Computed values

bare TiN(100), reaction RuO4 → RuO3* + O* at a full inhibitor layer of trimethoxy(propyl)silane (bound by Si(nPr)(OMe)3 → SiC5H13O2* + CH3O*; 1.7 per nm²), 1.78 nm² cell by r²SCAN+rVV10 (remark: an unconfirmed saddle; other bonds change too) -> Bader charge of the reacting Ti atom at the transition state 1.89 e, Bader charge of the reacting Ru atom at the transition state 0.81 e, Bader charge of the reacting O atom at the transition state -1.55 e